{"formula": "gas-phase dissociation Ti(CF3)(OMe)3⁻ → Ti(OMe)3⁻ + CF3", "xc": "ωB97M-V//ωB97X-D3(BJ)", "remark": "not checked against measurements", "energy change on dissociation at 0 K [eV]": 3.73}
{"formula": "4H-carborundum", "case": "N–Cl defect pair (N_C–Cl_C), 4H polytype, charge 0, on the C site with 4 Si at 1.88 to 1.90 Å, atom: Cl with 4 Si at 2.18 to 2.69 Å and 1 N at 2.80 Å, part of the defect", "xc": "r²SCAN", "ground-state Bader charge of Cl [e]": -0.88}
{"formula": "Ru(EtCp)2 adsorbed on Al-terminated RuAl(100) precovered with 1.2 (EtCp) per nm²", "case": "1.61 nm² surface supercell", "xc": "rev-vdW-DF2", "remark": "this method missed its lab check on clean surfaces; the search may have missed a lower arrangement of the layer", "adsorption energy (negative values indicate binding) [eV]": -0.86, "weakening of adsorption relative to the clean surface (positive if weaker) [eV]": -0.12}
{"formula": "Ti(HCl)Cp(NH)Cl adsorbed on N/Ti-terminated TiN(100)", "xc": "r²SCAN+rVV10//rev-vdW-DF2", "remark": "the same calculation in rev-vdW-DF2 missed its lab check; some starts fell apart, so it may be short-lived", "formation energy E_f with respect to solid titanium and gaseous CH4, HCl, NH3 and H2 [eV]": 3.98}
{"formula": "gas-phase reaction Al(CH3CH(CH3)O)(CH3)2 + cyclo[NHSiH2NHSiH2] → Al(NHSiH2NHSiH2CH3)(CH3CH(CH3)O)(CH3)", "case": "second reactant: a molecular model of a silazane ring of two Si; surface modeled: silicon nitride", "xc": "ωB97M-V//ωB97X-D3(BJ)", "remark": "not checked against measurements; a structure keeps a stray imaginary mode", "activation enthalpy at 298 K relative to the separated reactants on the singlet surface [kJ mol⁻¹]": -26.3}
{"formula": "low-density a-InGaZnO4 (ρ = 5.24 g/cm³)", "case": "O atom (neighbours Ga at 1.83 Å (which has 4 O), Ga at 1.86 Å (3 O), In at 2.22 Å (6 O); 3.11 Å from the defect) at an O vacancy (charge +1; the missing O was bonded to 2 In and 1 Ga; nearest metals In at 2.4 Å, In at 2.5 Å, Ga at 3.1 Å, Ga at 3.1 Å and In at 3.5 Å)", "xc": "HSE06 on r²SCAN geometries", "remark": "not checked against measurements; a learned potential made the glass; this form is never the stable one in HSE06", "one-third of the trace of the ¹⁷O hyperfine tensor [MHz]": -57.0, "¹⁷O hyperfine coupling Axx (smallest-magnitude principal value) [MHz]": -44.9, "¹⁷O hyperfine coupling Ayy (intermediate-magnitude principal value) [MHz]": -45.7, "¹⁷O hyperfine coupling Azz (largest-magnitude principal value) [MHz]": -80.4}
{"formula": "CHCHCHCHC on Ir(111)", "xc": "r²SCAN+rVV10//rev-vdW-DF2", "remark": "the same calculation in rev-vdW-DF2 missed its lab check", "formation energy with CH4(g) and H2(g) as reference states [eV]": 4.36}
{"formula": "the gas-phase dissociation MoSF2 → MoF2 + S", "xc": "B2GP-PLYP-D3(BJ)//ωB97X-D3(BJ)", "remark": "not checked against measurements; spin-contaminated", "BDE at 0 K [eV]": 4.68}
{"formula": "reaction Ir(OH)2⁺(g) → Ir(OH)⁺(g) + OH(g)", "xc": "ωB97M-V//ωB97X-D3(BJ)", "remark": "not checked against measurements", "energy change on dissociation at 0 K [eV]": 3.99}
{"formula": "C on Sn's site in free-standing monolayer 1T-SnS2", "xc": "HSE06", "remark": "not checked against measurements", "formation energy when neutral (from graphite and α-Sn) [eV]": 4.59}
{"formula": "elementary step *PF → *F + *P on Mo(110)", "xc": "RPBE//rev-vdW-DF2", "remark": "not checked against measurements", "energy of reaction with all species adsorbed separately [eV]": -0.86}
{"formula": "O-covered Cu(111) at a coverage of 27.3 O atoms/nm², starting from the clean surface", "case": "surface unit cell of 0.66 nm²", "xc": "r²SCAN+rVV10", "remark": "a rebuilt layer, which a real surface needn't reach; from a provisional projection", "average per-bond O–Cu ICOHP of introduced oxygen (coordinated by 4 Cu, at least one exceeding its height by more than 0.6 Å) [eV]": -2.47, "average O-Cu bond order (ICOBI) for added O bonded to 4 Cu (at least one of them more than 0.6 Å above the O)": 0.30}